When the reaction Zr(CH3)3* + F* + CH4(g) → Zr(CH3)4* + HF(g) at a top Zr atom (originally bonded to 6 F) on amorphous ZrF4 (surface area of 1.39 nm² per cell) is calculated with rev-vdW-DF2//r2SCAN+rVV10 (remark: not checked against measurements; one site of one small amorphous model), the reaction energy of ligand uptake is 3.51 eV. When a Ga dangling bond with As, As, O back bonds plus an extra Br, near the interface of Al2O3 and cation-terminated In0.5Ga0.5As(001) (0.4 Å into In0.5Ga0.5As from interface 1 (cation-terminated top (001) face of In0.5Ga0.5As, in contact with Al2O3)) is calculated with DFT-r2SCAN (remark: one site in one model; the site was built around H, so may be tight; a lower structure may be missing; not checked against measurements), the energy change upon passivation, with atoms supplied by or released as Br2 molecules and the Fermi energy at the center of the In0.5Ga0.5As bandgap (negative when exothermic) is -1.91 eV and the passivation reaction energy (negative if exothermic) from HBr, releasing 1/2 H2, Fermi level at mid-gap of In0.5Ga0.5As is -1.38 eV. We ran DFT-r2SCAN on a defect pair of a vanadium-for-Si substitution and an interstitial H atom in 4H-silicon carbide (4H polytype, charge -1, nearly C3v symmetry, local vibrational mode: the 3rd highest of 3) and found that its harmonic wavenumber is 1216 cm⁻¹. We ran r2SCAN ΔSCF on r2SCAN+rVV10 geometries on a surface Zr atom (bonded to 6 O, and to Se of the adsorbate; 1.7 Å below the adsorbate-free surface's top heavy atom) beside reacted H2Se (split into HSe (on Zr) and H (on O)) on OH-terminated m-ZrO2(-111) (4.5 bridging OH nm⁻²) (coverage = 0.75/nm2) (remark: its lab check passed, but had no case like this; other products may be lower; less sure for a transition metal in a compound) and found that its Zr 3d5/2 binding energy shift relative to the substrate peak is -0.12 eV, its initial-state contribution to the substrate-referenced zirconium 3d5/2 binding-energy shift is -0.04 eV and its core-hole screening contribution to the Zr 3d5/2 BE shift relative to the substrate signal is -0.08 eV. We ran PBEsol on r2SCAN geometries on Fe diffusing by the vacancy mechanism in Ti2CN (I41/amd) (alloy with ordered site occupancy, diffusing atom at a Ti lattice site, forming a pair with a missing Ti atom) (remark: not checked against measurements; activation energies built on it missed their lab check) and found that its barrier to long-range 3D migration is 3.69 eV and its peak energy of the highest impurity–vacancy exchange step, measured from the most strongly bound impurity–vacancy pair is 2.36 eV. When a Ga atom (bonded to 4 O at 1.87 to 1.92 Å) in amorphous phase of In-Ga-Zn-O with 1:3:2 cation stoichiometry (non-defective cell, melt-quench realization 8) is calculated with HSE06 on r2SCAN geometries (remark: such values missed their lab check; a learned potential made the glass), the nuclear quadrupole coupling constant C_Q of ⁷¹Ga is 41.3 MHz. We ran RPBE on rescaled r2SCAN geometries on a freestanding 0.66 nm thick membrane with (001) surface orientation, made of Al3Hf (I4/mmm) (D022-ordered, 3-monolayer slab, Al termination at both surfaces) (remark: this method missed its lab check on elements' work functions) and found that its electron work function is 4.20 eV. We ran DFT-r2SCAN on the point defect Bi_Mg in rutile magnesium fluoride and found that its Bi–F nearest-neighbour bond length for charge 0 is 2.27 Å, its displacement of Bi from the lattice site in charge state 0 is 0.01 Å, its Bi–F nearest-neighbour bond length for charge -1 is 2.27 Å, its displacement of Bi from the lattice site in charge state -1 is 0.05 Å, its Bi–F nearest-neighbour bond length for charge -2 is 2.30 Å and its displacement of Bi from the lattice site in charge state -2 is 0.85 Å. We ran DFT-r2SCAN on an In atom (bonded to 5 O; 3.96 Å from the defect) at an O vacancy with one H 3.9 Å away (charge -1; as H on metal; the missing O was bonded to 2 Ga and 1 Zn; the metals nearest to the vacant site are Ga at 1.3 Å, Ga at 2.1 Å, In at 2.1 Å, Ga at 3.3 Å and Ga at 3.4 Å) in amorphous In-Ga-Zn oxide (In:Ga:Zn = 1:2:1) (remark: not checked against measurements; a learned potential made the glass; metals trap two of the electrons, and in HSE06 such forms are almost never as stable as charge +1; without the cell's charged background, about 0.2 eV higher per unit of positive charge; with the core hole its sign may differ) and found that its initial-state In 1s core-level binding energy shift relative to the In average in the defect-free film is 0.39 eV and its initial-state In 1s core-level shift (CLS) from the same atom's binding energy in the pristine structure is 0.01 eV. We ran DFT-PBEsol on H diffusion along the Σ19 (116)[1-10] symmetric tilt grain boundary in bcc Mo (remark: the same calculation in r2SCAN missed its lab check) and found that its Q = E_f + E_m along [1-10] (E_f = 0 if no defect must form) is 0.16 eV, its Q = E_f + E_m along [33-1] (E_f = 0 if no defect must form) is 1.17 eV, its activation energy in the easiest direction minus the bulk value is 0.00 eV and its activation enthalpy of s·δ·D_gb relative to volume diffusion, lowest-energy direction is -0.98 eV. We ran r2SCAN+rVV10 on r2SCAN geometries on the recoil ejection of Cl from the surface of H-terminated Si(110) (one H per surface Si) after addition of 4.8 HCl per nm² (topmost Cl, bonded to 1 surface Si atom, initial velocity along the outward normal, 1.25 nm² supercell, T = 0 K) (remark: the same calculation in r2SCAN missed its lab check on differences between elements' cohesive energies) and found that its rigid dissociation energy for loss of neutral Cl (no atoms relaxed) is 4.58 eV. We ran DFT-HSE06 on vacant O site near the boundary between non-crystalline ZrO2 and non-crystalline Al2O3 (1.9 Å into the amorphous Al2O3 from interface 1, total charge +2, reaction: H in the O vacancy + H on a nearby anion → the vacancy + H2) (remark: one path at one site in one model; an end point may not be fully relaxed; the reactants have a lower arrangement; the products have a lower arrangement; not checked against measurements) and found that its ΔE_rxn is 0.13 eV. We ran r2SCAN with HSE06 band edges on the point defect Ru_Zr in zircon-type ZrSiO4 (remark: the carriers may be the host's own; a charge may not be stable) and found that its lowest stable net charge is -4 e. When an ordered monolayer of the carboxylic acid C13H26O2 (R-COOH → RCOO* + ½ H2, R = dodecyl) on bare β-Mo2N(001) (5.54 molecules per nm², 1 per cell) is calculated with BEEF-vdW on rev-vdW-DF2 geometries (remark: not checked against measurements; r2SCAN+rVV10's magnetism here may be an artefact; the uncoated surface has a lower, rebuilt form), the SAM formation energy per molecule vs the unfunctionalized surface and gas-phase precursor (negative if exothermic) is -2.65 eV. We ran optB88-vdW//rev-vdW-DF2 on aluminum–N(CH3)3 fragment on the Al/Ru-terminated RuAl(110) surface (remark: the same calculation in rev-vdW-DF2 missed its lab check) and found that its energy of formation from Al(s), CH4(g), NH3(g) and H2(g) is 0.39 eV. When the Si_Hf-Li_i complex in baddeleyite-type hafnia (defect charge 0, electron spin 1/2, point symmetry ~C1) is calculated with DD-PBE0 on HSE06 geometries (remark: this charge is never the stable one), the total spin population on the Hf atoms is 0.03 electrons, the total spin population on the Li atoms is 0.12 electrons, the total spin population on the O atoms is 0.32 electrons and the total spin population on the Si atoms is 0.53 electrons. We ran DD-PBE0 on HSE06 geometries on the C_Al-Zn_Al complex in alpha-aluminum oxide (charge +1, spin 1/2, about C1 symmetry, nucleus: Al with 6 O at 1.83 to 1.99 Å, 1.83 Å from the atom with the most spin) (remark: the isotropic part lacks core polarization) and found that its isotropic hyperfine parameter a for ²⁷Al is -26.4 MHz and its ²⁷Al dipolar hyperfine coupling b (A_∥ = a_iso + 2b) is 1.40 MHz. When W_i in amorphous GeSe (in the 0 charge state, mean over the most stable site of each cell) is calculated with DFT-r2SCAN (remark: not checked against measurements; a learned potential made the glass), the solution energy referenced to bulk W is 1.07 eV and the E_sol vs. isolated W atom is -6.85 eV. When an O atom (bonded to 3 Ga; 3.15 Å from the defect) at interstitial H (charge +1; as a hydroxyl; nearest metals Ga at 2.3 Å, Ga at 2.4 Å, Ga at 2.7 Å, Ga at 2.9 Å and Ga at 3.0 Å) in amorphous gallium zinc oxide with an atomic Ga:Zn ratio of 5:1 is calculated with LAK on r2SCAN geometries (remark: such values missed their lab check; a learned potential made the glass), the ¹⁷O quadrupolar coupling constant C_Q is 4.69 MHz. We ran binary-encounter-Bethe (BEB) theory on G0W0 levels//ωB97X-D3(BJ) on gaseous SiH3OO (name: silylperoxyl radical) (remark: not checked against measurements) and found that its ⟨σ_ion v⟩ for Maxwellian electrons at kT_e = 2 eV is 8.1e-17 m³/s, its ⟨σ_ion v⟩ for Maxwellian electrons at kT_e = 3 eV is 8.7e-16 m³/s, its ⟨σ_ion v⟩ for Maxwellian electrons at kT_e = 5 eV is 7e-15 m³/s and its ⟨σ_ion v⟩ for Maxwellian electrons at kT_e = 10 eV is 4.3e-14 m³/s. When iron (Im-3m) (under (112)[11-1] shear, all other stress components relaxed) is calculated with DFT-PBEsol, the effective elastic constant of the slowest sound wave at shear strain γ = 21% is 10.2 GPa. We ran B3LYP-D4/C-PCM on the intermediate in the aqueous cleavage of the Si-H bond of Si(GeH3)3-H (a cluster model of SiGe) by HF2⁻ with NH4⁺ (3 further explicit waters, etchant at 1 mol/L, its parts already together, associative path; at this point: adduct) and found that its length of the Si–H bond to the leaving group is 1.487 Å, its internuclear separation R(Si–F) of the new bond is 1.873 Å and its angle between the newly formed bond and the leaving-group bond is 87 deg. We ran RPBE//rev-vdW-DF2 on the reaction SiH3CH3* → SiH2CH3* + H* on Ni/Si-terminated NiSi(111) precovered with 1.9 (EtCp) per nm² (in-plane cell area 1.54 nm²) (remark: no saddle was found on the path; the reactant is unbound in this method, so this means little; the top lies below the separated reactants or products) and found that its barrier along the proposed path, relative to the adsorbed reactant is -0.02 eV. When a C vacancy near the interface of SiO2 on the polar faces of 4H-SiC (model 3) (z = 3.2 Å on the 4H-SiC side of interface 2 (C-face (000-1) 4H-SiC against SiO2), bonded to 4 Si atoms) is calculated with HISS (remark: one site in one model; includes a wider rearrangement of the stack; the carrier is trapped on other atoms nearby; involves a charge that breaks a bond of the interface's own; the same calculation in HSE06 missed its lab check), the E(0/-2) − E_V in terms of the 4H-SiC valence band edge is 3.20 eV.